the bond-breaking step CH₃CH₂OH* → CH₃CH₂O* + H* on oxygen-precovered ruthenium (0001), 9.8 O nm⁻² (simulation cell of 1.02 nm² in the surface plane) was studied in harmonic transition-state theory on r2SCAN+rVV10//rev-vdW-DF2 (remark: the same calculation in rev-vdW-DF2 missed its lab check on clean surfaces' barriers; any barrier to entering the layer is left out), where its base-10 logarithm of the reaction probability per incident gas molecule at 300 °C, if not blocked by the layer equals -1.8.
Within harmonic transition-state theory on rev-vdW-DF2, the reaction NH3* → NH2* + H* on Ir(211) precovered with 1.6 acac per nm² (1.82 nm² cell, acac: acetylacetonate) (remark: this method missed its lab check on clean surfaces' barriers; the layer has a lower arrangement that the search missed; counts from the reactant's rearranged layer; the search may have missed a lower arrangement of the layer; any barrier to entering the layer is left out) is found to have a base-10 logarithm of the reaction probability per incident gas molecule at 300 °C, if not blocked by the layer of -0.1.
Within harmonic transition-state theory on optB88-vdW//rev-vdW-DF2, the surface reaction AlH(CH₃)₂(ads) → AlH(CH₃)(ads) + CH₃(ads) on Al/Ni-terminated NiAl(110) with preadsorbed Ni at a coverage of 22.4 nm⁻² (simulation cell of 0.94 nm² in the surface plane) (remark: the same calculation in rev-vdW-DF2 missed its lab check on clean surfaces' barriers; the surface itself rearranges) is found to have a log10 of the reactive sticking probability at 300 °C of 0.0.
Within harmonic transition-state theory on r2SCAN+rVV10//rev-vdW-DF2, the reaction CH3CH2OH* → CH2CH2OH* + H* on Rh(111) precovered with 3.0 CH2CHCH2 per nm² (1.01 nm² cell) (remark: the same calculation in rev-vdW-DF2 missed its lab check on clean surfaces' barriers; any barrier to entering the layer is left out; the slab's lower magnetic state isn't used) is found to have a base-10 logarithm of the reaction probability per incident gas molecule at 300 °C, if not blocked by the layer of -3.7.
the reaction Ti(N(CH3)2)2Cl2* → Ti(N(CH3)2)Cl2* + N(CH3)2* on Si-terminated C54-TiSi2(111) precovered with 17.6 Ti per nm² (simulation cell of 1.36 nm² in the surface plane) was studied in harmonic transition-state theory on rev-vdW-DF2 (remark: this method missed its lab check on clean surfaces' barriers; the program warned about an electronic state; may be too fast, as any rise to the separated fragments isn't counted), where its log10 of the reactive sticking probability at 300 °C equals 0.0.
surface AlH(CH₃)₂ splitting into AlH(CH₃) and CH₃, all adsorbed, on Al/Ir-terminated IrAl(110) precovered with 7.8 Cl per nm² (simulation cell of 1.02 nm² in the surface plane) was studied in harmonic transition-state theory on r2SCAN+rVV10//rev-vdW-DF2 (remark: the same calculation in rev-vdW-DF2 missed its lab check on clean surfaces' barriers; the saddle has no imaginary mode on a rigid slab; the surface itself rearranges; the layer rearranges into a higher form than its reference, and a lower one may exist; the barrier may be too low, as DFT didn't follow the whole path; any barrier to entering the layer is left out), where its base-10 logarithm of the reaction probability per incident gas molecule at 300 °C, if not blocked by the layer equals 0.0.
Within harmonic transition-state theory on RPBE//rev-vdW-DF2, the surface reaction HCOOH_ads → HCOO_ads + H_ads on Mo(110) with 1.8 × 10¹⁴ cm⁻² of preadsorbed CH₂CHCHCH₂ (simulation cell of 1.12 nm² in the surface plane) (remark: the layer has a lower arrangement that the search missed; any barrier to entering the layer is left out) is found to have a base-10 logarithm of the reaction probability per incident gas molecule at 300 °C, if not blocked by the layer of -3.6.
Within harmonic transition-state theory on r2SCAN+rVV10//rev-vdW-DF2, surface decomposition of SiF₃N(CH₃)₂* to SiF₂N(CH₃)₂* + F* on the Si termination of tetragonal-phase WSi₂(112) (remark: the same calculation in rev-vdW-DF2 missed its lab check on barriers; the saddle has no imaginary mode on a rigid slab) is found to have a log10 of the reactive sticking probability at 300 °C of -2.5.
Si₂H₆* → SiH₃SiH₂* + H* on F-precovered, Si-terminated NbSi₂(101̄2) (16.3 F/nm²) (simulation cell of 1.53 nm² in the surface plane) was studied in harmonic transition-state theory on RPBE//rev-vdW-DF2 (remark: the layer has a lower arrangement that the search missed; the surface itself rearranges; the layer rearranges into a higher form than its reference, and a lower one may exist; may include a further rebuilding of the surface), where its base-10 logarithm of the reaction probability per incident gas molecule at 300 °C, if not blocked by the layer equals -21.6.
the reaction SiH3CH3* → SiH2CH3* + H* on Si-terminated IrSi(011) (axes b < a < c) precovered with 2.5 CH2CHCH2 per nm² (simulation cell of 1.57 nm² in the surface plane) was studied in harmonic transition-state theory on r2SCAN+rVV10//rev-vdW-DF2 (remark: the same calculation in rev-vdW-DF2 missed its lab check on clean surfaces' barriers; any barrier to entering the layer is left out), where its base-10 logarithm of the reaction probability per incident gas molecule at 300 °C, if not blocked by the layer equals -3.1.
Within harmonic transition-state theory on RPBE//rev-vdW-DF2, the reaction TiCpCl3* → Ti(cyclo[CCHCHCHCH])Cl3* + H* on Al-terminated γ-TiAl(110) precovered with 3.7 CH3CH(CH2)CH3 per nm² (simulation cell of 1.37 nm² in the surface plane) (remark: the surface itself rearranges; may include the slab's own magnetism; the layer rearranges into a higher form than its reference, and a lower one may exist; may include a further rebuilding of the surface; may be too fast, as any rise to the separated fragments isn't counted) is found to have a base-10 logarithm of the reaction probability per incident gas molecule at 300 °C, if not blocked by the layer of -41.2.
SiH₃CH₃* → SiH₂CH₃* + H* on I-precovered, Si-terminated TaSi₂(101̄2) (6.5 I/nm²) (simulation cell of 1.53 nm² in the surface plane) was studied in harmonic transition-state theory on rev-vdW-DF2 (remark: this method missed its lab check on clean surfaces' barriers; the barrier may be far too high, as the path may not begin at the reactant's lowest pose; the surface itself rearranges; the layer rearranges into a higher form than its reference, and a lower one may exist; the search may have missed a lower arrangement of the layer; the barrier may be far too high, as the top wasn't joined to the reactant; getting through the layer probably has a higher barrier; no saddle, as the path falls straight to the products), where its base-10 logarithm of the reaction probability per incident gas molecule at 300 °C, if not blocked by the layer equals -12.5.